Formula & Space group & System & Theory & Remark & ²⁷Al Fermi contact coupling A$_{iso}$ [MHz] & ²⁷Al dipolar hyperfine coupling b (A$_∥$ = a$_{iso}$ + 2b) [MHz] \\
\hline
wurtzite AlN & P63mc & Hf on Al's site next to Ti on Al's site, charge +1, spin 1/2, about Cs symmetry, nucleus: Al with 4 N at 1.88 to 1.93 Å, 2.99 Å from the atom with the most spin & DFT-HSE06 & the isotropic part lacks core polarization & 23.2 & 1.08 \\